Calculated properties

tetragonal V5GaAl2(100) (space group I4/mmm, tetragonal), 7.3 Å thick layer
functional: PBEsol
vacuum work function: 4.5 eV

cubic Cr2Ru (space group Fd-3m, cubic), V_{Ru}× center, cell size N_atoms = 24
functional: HSE06
DOS near EF (about ±0.4 eV): 0.584 states/eV per atom

tetragonal Ta2V2GeSi (space group P4mm, tetragonal), Zr_{Ta} center (next to 4 Ge and 1 Si), 1 of 8 replaced
functional: PBEsol
DOS near EF (about ±0.4 eV): 0.536 states/eV per atom

monoclinic HfSSe (space group P21/m, monoclinic), nanosheet, 2-layer-thick film
functional: r2SCAN+D3(BJ)
mean nearest-neighbor separation: 2.569 angstrom
thickness d from the bottommost to the topmost atom: 9.353 angstrom
mean interlayer spacing ⟨d⟩: 6.094 angstrom

monoclinic In4GaAl3N8 (space group Cm, monoclinic), V_{N}× center (site 3 of 8), 32-atom cell, μi = μi(pure element)
functional: r2SCAN
ΔEf: 4.2 eV

Cs3Rb2I5, (100) slab, ~8 Å thick ({211} of the parent cubic lattice), outermost Cs replaced by Tl
functional: r2SCAN
calculated direct band gap: 2.484 eV

orthorhombic Mg3Pd2Au4Zn3 (space group Imm2, orthorhombic)
functional: SevenNet-0 (machine-learned potential)
remark: doubtful: it relaxed to a cell whose proportions differ from the given one's by over 8%
mean atomic volume: 16 Å3/atom

Fe3Ga, (10-10) slab, film thickness ~13 Å
functional: HSE06
magnetic moment: 2.0 μ_B/atom

tetragonal Ca3Mg4(110) (space group I4/mmm, tetragonal), 7.9 Å thick layer
functional: r2SCAN
calculated energy band gap: 0.0 eV

tetragonal platinum(II) sulfide (space group P42/m, tetragonal), Hf_{Pt} center (site 1 of 3), 1 of 16 replaced
functional: r2SCAN
unit-cell parameter a: 6.485 angstrom
c: 6.634 angstrom
average bond length at the dopant site (4 nearest neighbors): 2.545 angstrom
ΔV/V (per-atom volumes): 1.354 %

trigonal NbWSi2C4 (space group P3m1, trigonal), V_{W}× center, cell size N_atoms = 32
functional: TM
DOS near EF (about ±0.4 eV): 0.289 states/eV per atom

tetragonal BaV2P2 (space group I4/mmm, tetragonal), C_{P} center, 1 of 10 replaced
functional: r2SCAN
substitution energy E_sub: 1.8 eV